Calculated properties

Compound; Space group; Case; Functional; Remark; Result
cubic Ni₃SiH; Pm3̄m; -; DFT (r2SCAN); -; incompressibility 229 GPa
triclinic Al₂Ni₃Li₂O₈; P1; -; r2SCAN+U; -; "mass density 4.63 g cm⁻³; total DOS at the Fermi energy 0.076 per eV per atom"
Ni-lizardite (Ni₃Si₂O₉H₄); -; -; r2SCAN+U; the magnetic order is undecided; total magnetic moment per atom 0.33 μ_B/atom
monoclinic YBaLiSe₃; P2₁/m; -; a fit to the RPA's screening (on r2SCAN's bands); -; inverse screening length μ 1.20 Å⁻¹
rhombohedral BiK₂IO₆; R3̄; -; DFT-PBE; -; "mass density 5.56 g cm⁻³; cohesion energy 3.45 eV atom⁻¹"
GeMoN2S; P3m1; -; r2SCAN+rVV10; -; "mass density 5.72 g cm⁻³; cohesion energy 5.09 eV atom⁻¹"
trigonal PbCa₂S₃; P3̄m1; -; DFT (r2SCAN); -; incompressibility 60 GPa
V2MoO8; Pmmn; -; a learned potential, harmonic, on a structure that the potential relaxed and DFT didn't; -; "lowest Γ-point optical phonon frequency from a machine-learned potential (negative if imaginary) -237 1/cm; ω_max(Γ) (MLIP, no LO-TO splitting) 1002 1/cm; lowest phonon frequency at cell-doubling wavevectors from a machine-learning potential (negative if imaginary) -238 1/cm; frequency of the most unstable phonon mode with a machine-learned interatomic potential (negative, or 0 if all modes are stable) -238 1/cm; highest phonon wavenumber calculated with a machine-learning force field 1061 1/cm"
Li6ZnGe2; P3m1; -; DFT (r2SCAN); -; total magnetic moment per atom 0.00 μ_B/atom
trigonal AgCaBr₃; P3̄m1; gap: HSE06; the Bethe-Salpeter equation (on r2SCAN's bands, from HSE06's gap); -; first bright exciton energy (based on the HSE06 gap) 2.27 eV
Fe2CrO4; Imma; -; r2SCAN+U; -; formation energy -1.90 eV atom⁻¹
Sr2CmTaO6; P21/c; -; DFT (r2SCAN); -; formation energy -3.35 eV atom⁻¹
monoclinic IrCu₂O₃; C2/m; compare: mixture; PBE against the same mixture; -; PBE energy relative to the mixture of competing phases 101 meV atom⁻¹
monoclinic CoFeO₅P; C2/c; -; a study of an altermagnet's splitting in HSE06 (with r2SCAN's k-mesh correction); from a coarse k-mesh; HSE06-calculated average altermagnetic (AM) splitting of opposite-spin bands 0.094 eV
monoclinic Ti₃AlN₅; Cm; -; DFT (r2SCAN); -; mean atomic volume 10.1 Å³ per atom
Y3RuAl3Si2; P-62m; -; DFT (r2SCAN); -; "mass density 4.80 g cm⁻³; cohesion energy 5.12 eV atom⁻¹; total DOS at the Fermi energy 0.307 per eV per atom"
rhombohedral Sr₂BN₂I; R3̄m; -; HSE06 with spin-orbit coupling; -; HSE06 lowest direct band gap minus fundamental band gap, both including spin–orbit coupling 0.49 eV
orthorhombic Zn₁₅Lu₄; Pmmm; -; DFT (r2SCAN); -; "shear modulus 30.1 GPa; Young's modulus 81 GPa"
monoclinic SnSrBaO₄; C2/m; -; TASK; -; theoretical TASK lowest direct band gap minus fundamental band gap 0.00 eV
orthorhombic WTaZnO₆; Cmmm; -; DFT (r2SCAN); -; "mass density 8.70 g cm⁻³; formation energy with respect to competing phases 43 meV atom⁻¹; cohesion energy 6.24 eV atom⁻¹"
trigonal CeLi₂As₂; P3̄m1; -; DFT (r2SCAN); -; "mass density 4.68 g cm⁻³; formation energy with respect to competing phases 11 meV atom⁻¹; cohesion energy 3.72 eV atom⁻¹"
orthorhombic Pr₂O₂Se; Amm2; -; DFT-PBE; 4f levels left out; theoretical min. direct gap 2.69 eV
monoclinic ScZnLuTe₄; C2/m; -; r2SCAN+rVV10; -; mean atomic volume 30.6 Å³ per atom
rhombohedral La₂Ca₂C; R3̄m; -; r2SCAN+rVV10; -; mean atomic volume 33.0 Å³ per atom